First-principles data

Task: estimate the r²SCAN+rVV10//rev-vdW-DF2 result for Mo(HI)N_ads → MoN_ads + HI_ads on Mo2N(001) (β phase, Mo/N surface termination) (remark: this method puts whole depositions too far uphill).
Answer: ΔE of reaction with adsorbates at infinite separation 0.31 eV

Q: What does rev-vdW-DF2 give for the reaction SiH2N(C(CH3)(NCH3))(CH3)* → SiHN(C(CH3)(NCH3))(CH3)* + H* on Ru(0001) (remark: not checked against measurements)?
A: The ΔE of reaction with adsorbates at infinite separation is -0.14 eV.

Q: What does optB88-vdW//rev-vdW-DF2 give for the decomposition of the ZnCl adsorbate to Zn and Cl adatoms on cobalt (0001) (remark: this method puts whole depositions too far uphill)?
A: The ΔE of reaction with adsorbates at infinite separation is -0.28 eV.

Task: estimate the r²SCAN+rVV10//rev-vdW-DF2 result for the reaction CH2NH2* → CH2NH* + H* on Si/Ti-terminated C54-TiSi2(131) (axes a < b < c) (remark: not checked against measurements).
Answer: ΔE of reaction with adsorbates at infinite separation -0.08 eV

Task: estimate the rev-vdW-DF2//r²SCAN+rVV10 result for the reaction H* + H* → H2(g) (recombinative desorption) at the two atoms of one dimer (Ge-H and Sn-H) on H/Ge(001)-(2×1) (2.56 nm² cell) (remark: not checked against measurements; the surface rearranged as it relaxed).
Answer: energy change of reaction, final state = separated products 0.60 eV, energy change of reaction up to the adsorbed products 0.55 eV and desorption energy of the gas-phase product 0.06 eV

Task: estimate the rev-vdW-DF2 result for the reaction Mo(cyclo[C(CHCH3)CHCHCHCHCH])(PhEt)* → Mo(PhEt)* + cyclo[C(CHCH3)CHCHCHCHCH]* on Mo(110) (PhEt: ethylbenzene) (remark: this method puts whole depositions too far uphill).
Answer: ΔE of reaction with adsorbates at infinite separation -0.51 eV

Q: What does optB88-vdW//rev-vdW-DF2 give for the reaction Ru(Me-amd)2* → Ru(Me-amd)* + Me-amd* on Al-terminated RuAl(100) (Me-amd: N,N'-dimethylacetamidinate) (remark: this method puts whole depositions too far uphill)?
A: The ΔE of reaction with adsorbates at infinite separation is -0.15 eV.

Task: estimate the rev-vdW-DF2//r²SCAN+rVV10 result for the etch step F2(g) → F (on a further Si) + F (on its neighbour Si), with the surface's Si-Si parted (the first reaction of F2 near the Si-Si dimer bond of (*Si)2(*SiH)SiH; doped with As; As in place of a subsurface Si, two bonds from the site) on (2×1)-reconstructed Si(100) carrying one H on every dimer atom (1.18 nm² cell) (remark: not checked against measurements).
Answer: ΔE_rxn (separated reactants → product) -6.19 eV

Task: estimate the r²SCAN+rVV10 result for the etch step *Nb + *Br → NbBr(g) (the Nb is an adatom, and takes Br from the terrace) on Nb(110) + 0.8 Br nm⁻² (terrace) (1.23 nm² cell) (remark: not checked against measurements).
Answer: ΔE to the adsorbed final state, prior to desorption 0.20 eV

Task: estimate the RPBE//rev-vdW-DF2 result for dissociation of adsorbed Ti(C2H5)Cl3 into adsorbed Ti(C2H4)Cl3 and an adsorbed H atom on Al-terminated γ-TiAl(110) (remark: this method puts whole depositions too far uphill).
Answer: ΔE of reaction with adsorbates at infinite separation 0.28 eV

Task: estimate the optB88-vdW//rev-vdW-DF2 result for the elementary step SiCl3I* → SiCl2I* + Cl* on the Si-terminated (210) surface of HfSi (cell with b < c < a) (remark: not checked against measurements; an adsorbate has partly split).
Answer: ΔE of reaction with adsorbates at infinite separation -1.08 eV

Task: estimate the RPBE//rev-vdW-DF2 result for surface decomposition of SiCHCH2* to CH2CH* + Si* on the Al termination of θ-CuAl2(001) (remark: not checked against measurements).
Answer: ΔE of reaction with adsorbates at infinite separation -0.89 eV

Q: What does optB88-vdW//rev-vdW-DF2 give for the reaction Ir(Me-amd)* + H* → Ir* + HMe-amd* on Ir(111) (HMe-amd: N,N'-dimethylacetamidine, Me-amd: N,N'-dimethylacetamidinate) (remark: this method puts whole depositions too far uphill)?
A: The ΔE of reaction with adsorbates at infinite separation is 0.48 eV.

Task: estimate the optB88-vdW//r²SCAN+rVV10 result for the reaction [C4H10N]* + HfCp(NMe2)3 → NMe2* + [C4H10N]Hf(C5H5)(NMe2)2 (HfCp(NMe2)3 = (cyclopentadienyl)tris(dimethylamido)hafnium) at a full inhibitor layer of butylamine (bound by BuNH2 + OH* → C4H10N* + H2O; 4.2 per nm²), less one molecule per cell, on a-HfO2 (6.7 OH/nm²) (1.19 nm² cell) (remark: not checked against measurements; in the adsorbed product the ligand only bridges to the surface; one patch of a glass that a learned potential made).
Answer: reaction energy to the adsorbed products, relative to the separated reactants -0.08 eV

Task: estimate the HSE06-D3(BJ)//r²SCAN+rVV10 result for the reaction [C4H8O]* + Mo(CO)6 → [C4H8O]Mo(CO)5* + CO at a full inhibitor layer of butanal (bound by butanal → C4H8O*; 0.9 per nm²) on a-Si3N4 with an areal density of 4.3 per nm² for NH2 and 4.3 per nm² for NH (1.16 nm² cell) (remark: not checked against measurements; its edge-sharing tetrahedra may be unusually reactive; one patch of a glass that a learned potential made; the slab has a lower form).
Answer: reaction energy to the adsorbed products, relative to the separated reactants 1.38 eV

Task: estimate the ωB97M-V//r²SCAN+rVV10 result for the reaction O-H* + Ru(chd)(CO)3 → O-Ru(CO)3(chd·H)* (Ru(chd)(CO)3 = tricarbonyl(1,3-cyclohexadiene)ruthenium) at a full inhibitor layer of acetic acid (bound by AcOH + OH* → C2H3O2* + H2O; 3.4 per nm²), less one molecule per cell, on amorphous SiO2 with 4.1 OH per nm² (1.45 nm² cell) (remark: not checked against measurements; one patch of a glass that a learned potential made; the slab has a lower form).
Answer: reaction energy to the adsorbed products, relative to the separated reactants -0.04 eV

Q: What does optB88-vdW//rev-vdW-DF2 give for the reaction Ti(CH3CH(CH3)O)4* + H* → Ti(CH3CH(CH3)O)3* + CH3CH(CH3)OH* on N/Ti-terminated TiN(100) (remark: this method puts whole depositions too far uphill)?
A: The ΔE of reaction with adsorbates at infinite separation is 1.73 eV.

Q: What does r²SCAN+rVV10//rev-vdW-DF2 give for the reaction CH3NCHO* → CH3NCO* + H* on Cu(111) (remark: not checked against measurements)?
A: The ΔE of reaction with adsorbates at infinite separation is 0.81 eV.

Q: What does rev-vdW-DF2 give for the reaction SiH3N(C(CH3)(NCH(CH3)2))(CH(CH3)2)* → iPr-amd* + SiH3* on Co/Si-terminated CoSi(100) (iPr-amd: N,N'-diisopropylacetamidinate) (remark: not checked against measurements)?
A: The ΔE of reaction with adsorbates at infinite separation is -0.49 eV.

Q: What does optB88-vdW//rev-vdW-DF2 give for the reaction Ni(Cp)* + H* → Ni* + CpH* on Ni-terminated δ-Ni2Si(100) (axes b < a < c) (remark: this method puts whole depositions too far uphill)?
A: The ΔE of reaction with adsorbates at infinite separation is -0.11 eV.

Q: What does r²SCAN+rVV10//rev-vdW-DF2 give for the reaction CH3CH(CH3)OH* → CH3CH(CH2)OH* + H* on Ni(111) (remark: not checked against measurements)?
A: The ΔE of reaction with adsorbates at infinite separation is 0.12 eV.

Q: What does r²SCAN+rVV10//rev-vdW-DF2 give for the decomposition of adsorbed MoOI3 to adsorbed MoI3 and adsorbed O on the silicon-terminated (10-11) face of hexagonal MoSi2 (remark: this method puts whole depositions too far uphill; the surface itself rearranges)?
A: The ΔE of reaction with adsorbates at infinite separation is -0.37 eV.

Q: What does RPBE//rev-vdW-DF2 give for SiH2SiH2_ads → 2 SiH2_ads on PtSi(011) (Si-term., b < a < c) (remark: not checked against measurements)?
A: The ΔE of reaction with adsorbates at infinite separation is 0.80 eV.

Task: estimate the RPBE//rev-vdW-DF2 result for the formation of IrCl* and HCl* from IrCl2* and H* on the Si-terminated (011) facet of IrSi (unit cell with b < a < c) (remark: this method puts whole depositions too far uphill).
Answer: ΔE of reaction with adsorbates at infinite separation 0.68 eV